Computed values

formula  case  method  remark  Ta 4f7/2 binding energy shift relative to the substrate peak [eV]
TaN(100) (cubic, clean, distorted)  surface Ta atom (bonded to 5 N, and to Cl of the adsorbate; 0.7 Å below the adsorbate-free surface's top heavy atom) beside reacted MoOCl4 (split into Cl4Mo (on N and Ta) and O (on Ta)), adsorbed at a surface density of 0.65 × 10¹⁴ per cm²  PBEsol ΔSCF on r2SCAN+rVV10 geometries  its lab check passed, but had no case like this; the thin slab distorts; the surface is metastable, as it has a lower form; the slab is probably too thin, so it may be 0.4 eV off; other products may be lower  -0.06